{"compound": "AsSSn3Te", "space_group": "P21/m", "method": "r2SCAN+rVV10", "D(E_F) [per eV per atom]": 0.31}
{"compound": "AgAu6GeSr2", "space_group": "C2/m", "method": "r²SCAN", "D(E_F) [per eV per atom]": 0.32}
{"compound": "CrFePd6", "space_group": "P4/mmm", "method": "r²SCAN", "D(E_F) [per eV per atom]": 0.93}
{"compound": "Al2Au7Zn2", "space_group": "Imm2", "method": "r²SCAN", "D(E_F) [per eV per atom]": 0.23}
{"compound": "CaGe2LaPt5", "space_group": "P4/mmm", "method": "r²SCAN", "D(E_F) [per eV per atom]": 0.37}
{"compound": "Rh5PdGa6", "space_group": "Immm", "method": "r²SCAN", "D(E_F) [per eV per atom]": 0.49}
{"compound": "Ca2Rh3Ir3B4", "space_group": "P2/m", "method": "r²SCAN", "D(E_F) [per eV per atom]": 0.17}
{"compound": "CaGaSc", "space_group": "P4/nmm", "method": "r²SCAN", "D(E_F) [per eV per atom]": 0.14}
{"compound": "As2ScZr", "space_group": "P4/mmm", "method": "r²SCAN", "D(E_F) [per eV per atom]": 0.36}
{"compound": "S2SiTeY4", "space_group": "P2/m", "method": "r²SCAN", "D(E_F) [per eV per atom]": 0.32}
{"compound": "As2CoCuZr4", "space_group": "Pm", "method": "r²SCAN", "D(E_F) [per eV per atom]": 0.59}
{"compound": "Ag2Ba2Mg", "space_group": "P4/mbm", "method": "r²SCAN", "D(E_F) [per eV per atom]": 0.71}
{"compound": "Ni2Rh4Pt3", "space_group": "C2/m", "method": "r²SCAN", "D(E_F) [per eV per atom]": 1.15}
{"compound": "KPd4Sr", "space_group": "F-43m", "method": "r²SCAN", "D(E_F) [per eV per atom]": 0.46}
{"compound": "Pu3Si2", "space_group": "P21/c", "method": "r²SCAN", "D(E_F) [per eV per atom]": 1.07}
{"compound": "In2Ni9Sn", "space_group": "P4/mmm", "method": "r²SCAN", "D(E_F) [per eV per atom]": 0.77}